Simulation summary

Si2N2O, Si primary knock-on atom (PKA), sinoite structure, c < b < a, PKA bonded to 3 N and 1 O, 200-atom cell, 0 K, recoil along [0.4 -1 0.14], 32° from the nearest bond direction, impact parameter 0.5 Å to the Si atom 3.0 Å ahead, single trajectory at E_PKA = 56.3 eV by r²SCAN molecular dynamics → kinetic energy of the primary knock-on atom at 3.44 fs 45.07 eV, kinetic energy of the primary knock-on atom at 5.24 fs 34.70 eV, kinetic energy of the primary knock-on atom at 7.24 fs 28.68 eV, kinetic energy of the primary knock-on atom at 11.14 fs 18.07 eV, kinetic energy of the primary knock-on atom at 17.09 fs 2.65 eV, kinetic energy of the primary knock-on atom at 24.18 fs 0.33 eV
WSe2 (tungsten selenide), W primary knock-on atom (PKA), 2H, bonded to 6 Se, 150 atoms at 0 K, r2SCAN+rVV10 lattice, kick [-1 0.52 0.48 0.11], 36° off bond, 0.9 Å impact parameter with the W atom 3.2 Å ahead, one run after a 51.4 eV kick by r²SCAN molecular dynamics → kinetic energy of the primary knock-on atom at 9.07 fs 46.56 eV, kinetic energy of the primary knock-on atom at 12.32 fs 42.72 eV, kinetic energy of the primary knock-on atom at 19.32 fs 33.71 eV, kinetic energy of the primary knock-on atom at 27.46 fs 21.01 eV, kinetic energy of the primary knock-on atom at 43.53 fs 6.63 eV, kinetic energy of the primary knock-on atom at 62.25 fs 3.22 eV
BN, B primary knock-on atom (PKA), hexagonal BN structure, atom with 3 N neighbours, 192 atoms at 0 K, lattice from r2SCAN+rVV10, recoil direction [0.37 -1 0.63 0.62] (58° from a bond), passing 0.6 Å from the N atom 4.1 Å along the path, one run with a 39.1 eV recoil by r²SCAN molecular dynamics → kinetic energy of the primary knock-on atom at 2.13 fs 35.45 eV, kinetic energy of the primary knock-on atom at 2.99 fs 33.30 eV, kinetic energy of the primary knock-on atom at 4.8 fs 29.54 eV, kinetic energy of the primary knock-on atom at 6.71 fs 26.12 eV, kinetic energy of the primary knock-on atom at 10.36 fs 21.45 eV, kinetic energy of the primary knock-on atom at 14.99 fs 12.74 eV
cubic GaP (gallium phosphide) (space group F-43m), Ga primary knock-on atom (PKA), 4-fold coordinated by P, 144 atoms in the cell, 0 K, knock-on direction ≈3° from [111] and 3° from an outward bond vector, P atom 2.4 Å ahead and 0.1 Å off that line, one run with recoil energy 14.3 eV by r²SCAN molecular dynamics → kinetic energy of the primary knock-on atom at 6.63 fs 12.80 eV, kinetic energy of the primary knock-on atom at 8.52 fs 11.58 eV, kinetic energy of the primary knock-on atom at 12.66 fs 7.68 eV, kinetic energy of the primary knock-on atom at 17.6 fs 3.36 eV, kinetic energy of the primary knock-on atom at 25.84 fs 1.04 eV, kinetic energy of the primary knock-on atom at 38.61 fs 0.53 eV
InGaZnO4 (indium gallium zinc oxide), O primary knock-on atom (PKA), layered, Ga/Zn-ordered structure, axes b < a < c, bonded to 2 Ga and 2 Zn, 182-atom cell at 0 K, kicked about 3° off [-100], 58° from pointing at a bonded neighbour, on a line that passes 0.5 Å from the Ga atom 3.9 Å ahead, one trajectory after a recoil of 24.8 eV by r²SCAN molecular dynamics (remark: may be off, as a trajectory didn't conserve energy well) → kinetic energy of the primary knock-on atom at 27.81 fs 7.46 eV, kinetic energy of the primary knock-on atom at 41.12 fs 5.77 eV, kinetic energy of the primary knock-on atom at 62.54 fs 2.44 eV, kinetic energy of the primary knock-on atom at 94.19 fs 0.34 eV, kinetic energy of the primary knock-on atom at 138.45 fs 0.14 eV, kinetic energy of the primary knock-on atom at 207.8 fs 0.11 eV